{"compound": "hydroxylated α-cristobalite SiO2(101) with 4.9 single silanols per nm²", "system": "reaction O-Hf(C5H5)2Cl* + H2O → O-Hf(C5H5)2(OH)* + HCl (co-reactant's ligand exchange; following O-H* + HfCp2Cl2 → O-Hf(C5H5)2Cl* + HCl; the grafted Hf is bonded to one O of the surface), 1.63 nm² surface cell", "method": "transition-state theory on HSE06-D3(BJ)//r2SCAN+rVV10", "remark": "r2SCAN+rVV10 missed its lab check on barriers; a higher saddle may lie on the way; the products lie above the transition state", "log10 k (s⁻¹) for barrier crossing from the adsorbed state, 300 °C": 3.4, "log10 k (s⁻¹) for barrier crossing from the adsorbed state, 400 °C": 4.8}
{"compound": "otherwise H-passivated Si(001)-2×1 surface", "system": "reaction GeH4(g) → GeH3* + H* (dissociative adsorption) at the two atoms of one dimer (bare Si and bare Si), 2.36 nm² surface cell", "method": "transition-state theory on r2SCAN+rVV10", "remark": "this method missed its lab check on barriers", "log10 k (s⁻¹) for barrier crossing from the adsorbed state, 800 °C": 10.7}
{"compound": "otherwise clean silicon (001) surface with 2×1 periodicity and a single germanium atom immediately below the reaction site", "system": "reaction PH2* → PH* + H* (decomposition of an adsorbed fragment; the group's H moves to a surface Si atom that is two bonds from its site, and its P atom bonds to a surface Si atom that is bonded to its site) at the two atoms of one dimer (Si-PH2 and Si-H), 2.36 nm² surface cell", "method": "transition-state theory on RPBE//r2SCAN+rVV10", "remark": "r2SCAN+rVV10 missed its lab check on barriers; a bare dimer is flat rather than buckled in some state", "log10 k (k in s⁻¹) at 400 °C": 5.9, "log10 k (k in s⁻¹) at 600 °C": 7.4, "log10 k (k in s⁻¹) at 800 °C": 8.4, "log10 k (k in s⁻¹) at 1000 °C": 9.1}